Crystal	Space group	System	Functional	Remark	Result
layer of F adatoms on the (100) surface of Ir	-	periodic surface cell of 1.19 square nanometres	rev-vdW-DF2	-	mean energy of formation per adsorbate from F2(g) at 0.8 per nm² -2.71 eV; mean energy of formation per adsorbate from F2(g) at 2.5 per nm² -2.75 eV; mean energy of formation per adsorbate from F2(g) at 5.0 per nm² -2.73 eV; mean energy of formation per adsorbate from F2(g) at 7.6 per nm² -2.67 eV; mean energy of formation per adsorbate from F2(g) at 10.1 per nm² -2.58 eV; mean energy of formation per adsorbate from F2(g) at 13.4 per nm² -2.50 eV
gaseous Ni(CO)3(py)	-	name: tricarbonyl(pyridine)nickel	G0W0@ωB97X-D3(BJ)//ωB97X-D3(BJ)	not checked against measurements	binding energy of occupied level 7, counted from the highest, with levels of like energy grouped 14.0 eV; binding energy of occupied level 8, counted from the highest, with levels of like energy grouped 14.6 eV; binding energy of occupied level 9, counted from the highest, with levels of like energy grouped 14.7 eV; binding energy of occupied level 10, counted from the highest, with levels of like energy grouped 15.2 eV; binding energy of occupied level 11, counted from the highest, with levels of like energy grouped 15.3 eV; binding energy of occupied level 12, counted from the highest, with levels of like energy grouped 15.6 eV
pentatitanium trisilicide	#193	one S atom captured by the Si monovacancy, S with 9 Ti and 2 Si neighbors	DFT-r2SCAN	-	lowest of the three local vibrational mode energies of S (host atoms fixed) 27 meV; energy quantum of the second-highest of the three localised sulfur vibrations with the host held fixed 34 meV; highest S vibrational frequency ħω in the rigid-lattice approximation 39 meV
hafnon (hafnium silicate)	-	Si vacancy, charge +2, spin 2, about Cs symmetry, nucleus: O with 1 Si at 1.63 Å and 2 Hf at 2.13 to 2.32 Å, 2.2 Å from the atom with the most spin	DFT-HSE06	a lower, rearranged state exists; the state is in doubt	smallest-magnitude principal value of the ¹⁷O hyperfine tensor -16.0 MHz; ¹⁷O A-tensor eigenvalue of intermediate magnitude -16.2 MHz; oxygen-17 hyperfine interaction tensor eigenvalue farthest from zero -29.0 MHz; core contribution to the ¹⁷O Fermi contact term 3.29 MHz
iridium monosilicide	#62	Pd interstitial defect	DFT-r2SCAN	not checked against measurements; it pushes an atom of Ir off its site	E_sol(Pd) vs. bulk Pd 1.83 eV
5-coordinated surface site of GaF3 (01-12)	-	ligand transfer F* + GeCl4 → Cl* + GeFCl3, which hands Cl to a top Ga atom (originally bonded to 5 F), in-plane supercell area: 2.01 nm2	transition-state theory on rev-vdW-DF2//r²SCAN+rVV10	r2SCAN+rVV10 missed its lab check on barriers; the products lie above the transition state; this method's largest rise lies between other states	log10 of the gas-surface reaction rate per open site in s⁻¹ at 1 Torr and 150 °C, gas phase as the initial state 3.6; log10 of the gas-surface reaction rate per open site in s⁻¹ at 1 Torr and 250 °C, gas phase as the initial state 2.9; log10 of the gas-surface reaction rate per open site in s⁻¹ at 1 Torr and 350 °C, gas phase as the initial state 2.5; base-10 logarithm of the forward rate constant in s⁻¹ at 150 °C, with the adsorbed state as the initial state 9.1; base-10 logarithm of the forward rate constant in s⁻¹ at 250 °C, with the adsorbed state as the initial state 9.6; base-10 logarithm of the forward rate constant in s⁻¹ at 350 °C, with the adsorbed state as the initial state 10.0
GaAl7N8	Cm	Au on Al's site, an ordered alloy, on the 2a site with 4 N neighbours at a mean 1.90 Å, in the growth that favours it most, with chemical potentials relative to the elements of -0.17 eV for Au and -2.23 eV for Al	r²SCAN with HSE06 band edges	an unsure finite-size correction; not checked against measurements	charge-state -3 formation energy (EF at the VB maximum) 17.68 eV
MoF5* + H* → MoF4* + HF* on the Mo/N-terminated β-Mo2N(001) surface	-	-	r²SCAN+rVV10//rev-vdW-DF2	this method puts whole depositions too far uphill; may include the slab's own magnetism	reaction energy with each species adsorbed separately 1.20 eV